Q: What does DFT-HSE06 give for Au on Hf's site in monoclinic HfO2 (P21/c) (net spin 1 μB at charge +2 and 0 μB at charge +1) (remark: the host also self-traps holes; such energies were too low in their lab check)?
A: The Franck-Condon photoionization energy for hole release from charge +2 is 1.44 eV.